Computed values

Compound & Space group & Method & Result \\
\hline
PNH2Br3 & P1, No. 1 & r2SCAN meta-GGA & formation energy from the elements -0.29 eV/atom \\
ScSbO4 & I41md, No. 109 & DFT (PBE) & D_calc 5.21 g/cc; energy relative to competing phases -97 meV/atom; cohesive energy (E_coh) 5.48 eV/atom \\
W10C9 & R-3m, No. 166 & r2SCAN meta-GGA & shear elastic modulus 219 GPa; Young's modulus E 552 GPa \\
P2Cl6O & P-1, No. 2 & r2SCAN+D4 & atomic volume 26.9 Å3/atom \\